Calculated properties

Task: estimate the r²SCAN+rVV10 result for the yttrium aluminum selenide YAlSe3 [#36].
Answer: bulk modulus 31 GPa